Simulation summary

Task: estimate the HSE06 hybrid DFT result for Be₂Si₂C₃ [I-4m2].
Answer: formation energy per atom -0.1 eV/atom

When SnO (P4/nmm) is measured, the formation enthalpy is -280.7 kJ/mol (298 K).
Task: estimate the r²SCAN+U result for alpha-SnO.
Answer: formation energy per atom -1.4 eV/atom

Q: What does r2SCAN meta-GGA give for RhSr₂O₄ [I4₁/acd]?
A: The formation energy per atom is -2.2 eV/atom.

Q: What does r2SCAN meta-GGA give for Hf2NiAs2 [P63/mmc]?
A: The formation energy per atom is -1.0 eV/atom.

Task: estimate the r2SCAN meta-GGA result for Ti₄Be₂MgN₆ [R3m].
Answer: formation energy per atom -1.6 eV/atom

Task: estimate the optB86b-vdW result for W₂SiS₆ [Aem2].
Answer: formation energy per atom -0.8 eV/atom

Task: estimate the r2SCAN meta-GGA result for AlGa₄Ni₈Mn₂Si [R-3m].
Answer: formation energy per atom -0.4 eV/atom

Task: estimate the r²SCANh result for Ba2HfTa2O6(BO3)2 [R-3].
Answer: formation energy per atom -3.3 eV/atom